Computed values

[RPBE on r2SCAN geometries] Al3Sc (space group Pm-3m), Ta on Sc's site, rich limits set by the pure elements or spontaneous vacancies, ignoring other compounds (remark: not checked against measurements): E_sol(Ta), Al-rich, μ_Ta = E_bulk(Ta) = -0.71 eV, E_sol(Ta), Sc-rich, μ_Ta = E_bulk(Ta) = 1.04 eV
[optB88-vdW//rev-vdW-DF2] the reaction CH2CHCCH2O* → CHCHCCH2O* + H* on Ru(10-15) (remark: the same calculation in rev-vdW-DF2 missed its lab check): activation energy from the adsorbed reactant = 0.35 eV
[LAK] Al-for-Hf substitution in a monoclinic HfO2(001) stack with TaC(001) electrodes on both sides, site coordinated to 1 C and 5 O, 2.2 Å from the electrode's surface plane at interface 1, 7.5×10¹³ cm⁻² (remark: one site in one model; not checked against measurements): defect formation energy with EF at the electrode's Fermi level, referenced to bulk fcc Al and hcp Hf = 1.14 eV
[HSE06 ΔSCF on r2SCAN geometries] a-InZnO (In:Zn = 1:5), Zn atom (neighbours O at 1.89, 1.98 and 2.20 Å; H at 1.58 Å; nearest metal Zn at 2.56 Å; 1.58 Å from the defect) at an O vacancy holding two H (charge 0; as two H on metals; the missing O was bonded to 1 In and 3 Zn; nearest metals Zn at 2.0 Å, Zn at 2.1 Å, In at 2.4 Å, Zn at 2.6 Å and Zn at 2.6 Å) (remark: not checked against measurements; a learned potential made the glass): Zn 2p XPS binding energy shift vs. the mean over Zn atoms in the defect-free film = 0.34 eV